Computed values

An In atom (bonded to 3 As at 2.57 to 2.58 Å; 3.1 Å from the defect's centre; 3.7 Å into the In0.5Ga0.5As from the interface) at an As vacancy (charge +1; 1.9 Å into the In0.5Ga0.5As from the interface) in a stack of Al2O3/In0.5Ga0.5As(001) stack (cation-terminated substrate) was studied in PBEsol ΔSCF on HSE06 geometries (remark: atoms' shifts narrowly missed their lab check; one small model of the interface; the alloy is an ordered stand-in), where its In 3d final-state shift vs. the average peak position in the interior of the pristine In0.5Ga0.5As equals -0.01 eV.